1. trigonal GeSSe (space group P3m1), neutral S vacancy (site 2 of 2), 24-atom host supercell, chemical potentials taken from the elemental phases: PET-OMat-S+D3(BJ) (machine-learned potential) formation energy E_f 1.21 eV
2. monoclinic FePd5 (space group Cm): PBEsol mean bond length at the Pd site for 12-fold coordination 2.727 angstrom
3. orthorhombic Hf3Zr (space group Imm2): PBE density of states N(E) averaged over approximately E_F ± 0.4 eV 0.960 states/eV per atom, direction-averaged ω_p 3.910 eV, orientationally averaged ρλ figure of merit 14.71 10⁻¹⁶ Ω m², mixing enthalpy (reference states: Hf and Zr, both in space group P63/mmc) 1.293 meV per atom
4. α-lithium gallate (space group R-3m), N incorporated on the O sublattice, on 1 of 14 sublattice sites: SevenNet-l3i5 (machine-learned potential) energy of substitution 5.08 eV
5. orthorhombic Ag2CuAl2(001) (space group Immm), 6.8-Å-thick slab: PW91 (remark: doubtful) density of states N(E) averaged over approximately E_F ± 0.2 eV 0.558 states/eV per atom
6. orthorhombic Ta6CN5(010) (space group Amm2), 13.7-Å-thick slab: PBE surface energy σ 3.17 J/m^2
7. trigonal HgZn2SeTe2(11-20) (space group P3m1), 8.6-Å-thick slab: PBE EA 3.52 eV
8. cubic K4SnTe4 (space group P-43m), neutral Sn vacancy, supercell of 36 atoms: HSE06+D3(BJ) theoretical largest energy gap near the Fermi level 0.998 eV, theoretical occupied-unoccupied gap 0.714 eV, cell spin magnetic moment 4 μ_B, largest atomic spin magnetic moment 0.439 μ_B
9. monoclinic Sc4InN5 (space group C2/m): MACE-MPA-0 (machine-learned potential) ΔH_f -1.51 eV/atom
10. monoclinic WMoGe2Si2(110) (space group C2/m), 12.2-Å-thick slab: PBE average nearest-neighbor distance ⟨d_NN⟩ 2.604 angstrom, film thickness measured between the outermost atomic centers 11.18 angstrom, minimum distance between any two atoms 2.534 angstrom
11. hexagonal close-packed ruthenium(0001), 10.6-Å-thick slab: r2SCAN+SOC E_vac − E_F 4.94 eV [experiment: work function = 5.52 eV (single crystal, (0001) face, photoemission)]
12. cubic VZn3 (space group Pm-3m), Al incorporated on the Zn sublattice, on 1 of 24 sublattice sites: r²SCAN density of states N(E) averaged over approximately E_F ± 0.4 eV 0.459 states/eV per atom
13. Sb (antimony), thin film exposing the (0001) face, with a thickness of about 15 Å: AM05 density of states N(E) averaged over approximately E_F ± 0.2 eV 0.121 states/eV per atom
14. Pb3HgSeTe3 (space group Amm2): PBE direction-averaged hole mass m_h (harmonic mean) 0.138 m0
15. tetragonal AgInI2 (space group I4/mcm): PET-OMAD-S (machine-learned potential) Hill shear modulus 7.53 GPa, E_VRH 20.30 GPa, elastic tensor component C11 30.84 GPa, elastic tensor component C12 17.93 GPa, elastic tensor component C13 17.82 GPa, elastic tensor component C33 31.63 GPa
16. orthorhombic Ti2V2SiGe3 (space group Fmm2): PBEsol theoretical density 6.331 g/cc, average nearest-neighbor distance ⟨d_NN⟩ 2.613 angstrom, cell length a 5.751 angstrom, cell parameter along the b axis 8.144 angstrom, c lattice constant 9.936 angstrom, mean bond length at the Ge site for 12-fold coordination 2.752 angstrom